First-principles data

We ran r²SCAN+rVV10 on the reaction Ca-O + NH3 → Ca-NH2 + H-O of one molecule with one Ca-O bond in amorphous CaMgSi2O6 (at one 2.31 Å bond picked for a low transition state and for a low product, with the attacked Ca bonded to 6 O, and the leaving O to 1 Si and 2 Ca at angles of 108° and 132° to the bond, with the molecule beside it, before it reacts) (remark: a learned potential made the glass; other bonds change too) and found that its Bader charge on the attacked Ca atom is 1.66 e, its AIM charge on the departing oxygen atom is -1.56 e, its Bader charge q of the N from the incoming molecule is -1.38 e and its AIM charge on the hydrogen atom being transferred is 0.52 e.